{"formula": "interstitial O near the interface of amorphous Al2O3 on amorphous SiO2", "case": "0.1 Å into the amorphous SiO2 from interface 2, bonded to 1 Al + 1 O at charge +1, bonded to 3 Al at charge -2", "xc": "TASK", "remark": "one site in one model; a metastable level in HSE06; the same calculation in HSE06 missed its lab check", "defect level (0/-1) above EV of a-Al2O3 [eV]": 0.61, "defect level (-1/-2) above EV of a-Al2O3 [eV]": 0.43}